DFT results

formula	case	functional	remark	result
Al(CH3)Cl* dissociation into AlCl* and CH3* on the Al/Rh-terminated RhAl(110) surface	-	r2SCAN+rVV10//rev-vdW-DF2	the same calculation in rev-vdW-DF2 missed its lab check	activation energy from the adsorbed reactant 0.35 eV
a-In–Ga–Zn–O with cation ratio In:Ga:Zn = 5:1:6	In atom (neighbours O at 2.09, 2.09, 2.10, 2.14 and 2.34 Å; nearest metal Zn at 2.90 Å; 2.5 Å from the defect) at an O vacancy (charge +1; the missing O was bonded to 2 In and 2 Zn; nearest metals In at 2.0 Å, Zn at 2.0 Å, In at 2.5 Å, Zn at 2.7 Å and Zn at 3.1 Å)	r2SCAN	a learned potential made the glass; it may ionize in a larger cell; this form is never the stable one in HSE06	N_s↑ − N_s↓ in the atom's PAW sphere 0.015 electrons; spin-up minus spin-down p occupancy of the atom's PAW sphere 0.006 electrons; l = 2 spin population in the atom's PAW augmentation sphere 0.005 electrons
amorphous HfO2 network	reaction Hf-O + H2O → Hf-OH + H-O of one molecule with one Hf-O bond, at one 2.2 Å bond picked as typical, with the attacked Hf bonded to 6 O, and the leaving O to 4 Hf at angles of 99°, 102° and 105° to the bond	PBE0-D3(BJ) on r2SCAN+rVV10 geometries	the same calculation in r2SCAN+rVV10 missed its lab check on reaction energies; a learned potential made the glass; other bonds change too; the search is unsure in glasses with a metal; the attacked bond doesn't fully break	Δ_rE relative to the infinitely separated molecule and glass, negative if exoergic 1.18 eV
gas-phase dissociative electron attachment e⁻ + SnMe2Br → SnMeBr + CH3⁻	-	ωB97M-V//ωB97X-D3(BJ)	not checked against measurements	thermochemical reaction threshold ΔE(0 K) 1.33 eV